Simulation summary

compound	symmetry	case	method	remark	surface energy γ [J m⁻²]
potassium copper telluride (KCuTe)	P6₃/mmc, hexagonal	(112̄0) surface plane, 11.0 Å slab	DFT (LDA)	doubtful: it includes the strain energy of another functional's geometry	0.53